{"compound": "clean (0001) surface of cobalt", "system": "recoil ejection of Co from the surface, velocity given to the outermost Co at 25° to the outward normal, random open azimuth, bonded to the surface through 9 Co–Co bonds, 0.63 nm² cell, T = 0 K", "method": "r²SCAN molecular dynamics", "remark": "this method missed its lab check on differences between elements' cohesive energies; a weaker kick sends it skimming sideways, and might free it in the end", "threshold recoil energy [eV]": 7.69, "minimum recoil energy for ejection over the removal energy at frozen geometry": 1.29}
{"compound": "initially clean Ge(100)-p(2×2) (asymmetric dimers) with 3.1 HF/nm² added", "system": "recoil ejection of F from the surface, outermost F atom with 1 F-Ge bond to the surface, recoil along the outward surface normal, 1.28 nm² cell, 0 K", "method": "r²SCAN molecular dynamics", "remark": "this method missed its lab check on differences between elements' cohesive energies", "threshold recoil energy [eV]": 5.12, "minimum recoil energy for ejection over the removal energy at frozen geometry": 1.06}
{"compound": "bare Mo(100)", "system": "recoil ejection of Mo from the surface, kick 25° from the outward normal at a random open azimuth to the Mo atom, which has 9 Mo-Mo bonds to the surface and is outermost, 0.79 nm² cell at 0 K", "method": "r²SCAN molecular dynamics", "remark": "this method missed its lab check on differences between elements' cohesive energies; a weaker kick sends it skimming sideways, and might free it in the end", "threshold recoil energy [eV]": 8.47, "minimum recoil energy for ejection over the removal energy at frozen geometry": 1.33}
{"compound": "bare (110)-oriented InP surface", "system": "recoil ejection of In from the surface, recoil of an In lying 0.64 Å below the topmost atom (3 In-P bonds to the surface) at 25° to the outward normal, random open azimuth, 1.47 nm² supercell at 0 K", "method": "r²SCAN molecular dynamics", "remark": "not checked against measurements", "threshold recoil energy [eV]": 6.60, "minimum recoil energy for ejection over the removal energy at frozen geometry": 1.11}
{"compound": "bare monoclinic ZrO2(-111)", "system": "recoil ejection of Zr from the surface, kick along the outward normal to the Zr atom, which has 6 Zr-O bonds to the surface and lies 0.90 Å below the highest atom, 1.33 nm² cell at 0 K", "method": "r²SCAN molecular dynamics", "remark": "not checked against measurements; may be off, as the trajectory didn't conserve energy well; the free atom's calculated spin isn't the real one's; it passes close to another atom", "threshold recoil energy for ejection of Zr as ZrO2 [eV]": 17.7}
{"compound": "(111) surface of aluminum, initially bare, with 7.3 bromine atoms added per square nanometer", "system": "recoil ejection of AlBr2 from the surface, center-of-mass impulse on AlBr2 along the outward normal, with its Al atom 1.27 Å below the highest atom and 2 Al-Br bonds to the substrate, cell area 0.83 nm², T = 0 K", "method": "r²SCAN molecular dynamics", "remark": "this method missed its lab check on differences between elements' cohesive energies; the threshold for a recoil of one of its atoms alone could be quite different", "threshold recoil energy for ejection of Al as AlBr3 [eV]": 3.35}
{"compound": "fluorinated bixbyite In2O3(111) bearing 3.4 F per nm² in bridging sites", "system": "recoil ejection of F from the surface, fluorine at a depth of 0.32 Å from the slab's highest atom, attached through 3 F–In bonds, recoiling perpendicularly outward, 0 K, 1.78 nm² cell", "method": "r²SCAN molecular dynamics", "remark": "not checked against measurements", "threshold recoil energy [eV]": 5.95, "minimum recoil energy for ejection over the removal energy at frozen geometry": 1.03}
{"compound": "monolayer of MoS2, then modified (S replaced by 2 O: 5.7 per nm²)", "system": "recoil ejection of SO2 from the surface, center-of-mass impulse on SO2 along the outward normal, with its S atom 0.71 Å below the highest atom and 2 S-O bonds to the substrate, cell area 1.40 nm², T = 0 K", "method": "r²SCAN molecular dynamics", "remark": "not checked against measurements; may be off, as the trajectory didn't conserve energy well; the threshold for a recoil of one of its atoms alone could be quite different", "threshold recoil energy for ejection of S as SO3 [eV]": 1.65}
{"compound": "initially bare Si(100), with buckled dimers (p(2×2)), then modified (added HBr: 1.7 per nm²)", "system": "recoil ejection of H from the surface, kick along the outward normal to the H atom, which has 1 H-Si bond to the surface and lies 0.64 Å below the highest atom, 1.18 nm² cell at 0 K", "method": "r²SCAN molecular dynamics", "remark": "this method missed its lab check on differences between elements' cohesive energies", "threshold recoil energy [eV]": 3.60, "minimum recoil energy for ejection over the removal energy at frozen geometry": 1.03}
{"compound": "α-quartz SiO2(10-10) with 7.6 vicinal silanols per nm²", "system": "recoil ejection of O from the surface, oxygen at a depth of 1.12 Å from the slab's highest atom, attached through 2 O–Si bonds, recoiling perpendicularly outward, 0 K, 1.31 nm² cell", "method": "r²SCAN molecular dynamics", "remark": "not checked against measurements", "threshold recoil energy [eV]": 11.9, "minimum recoil energy for ejection over the removal energy at frozen geometry": 1.25}
{"compound": "(100)-oriented TiN with 1.4 × 10¹⁴ chlorine atoms/cm² added to its bare surface", "system": "recoil ejection of TiCl from the surface, center-of-mass impulse on TiCl along the outward normal, with its Ti atom 2.35 Å below the highest atom and 5 Ti-N bonds to the substrate, cell area 0.71 nm², T = 0 K", "method": "r²SCAN molecular dynamics", "remark": "not checked against measurements; the threshold for a recoil of one of its atoms alone could be quite different", "threshold recoil energy [eV]": 8.51, "minimum recoil energy for ejection over the removal energy at frozen geometry": 1.03}
{"compound": "H/Si0.5Ge0.5(100)-(2×1) at a coverage of 1 H per dimer atom", "system": "recoil ejection of Si from the surface, kick along the outward normal to the Si atom, which has 3 Si-Ge and 1 Si-Si bonds to the surface and lies 2.69 Å below the highest atom, 1.22 nm² cell at 0 K", "method": "r²SCAN molecular dynamics", "remark": "not checked against measurements; it probably has to squeeze past another atom", "threshold recoil energy [eV]": 11.3, "minimum recoil energy for ejection over the removal energy at frozen geometry": 1.33}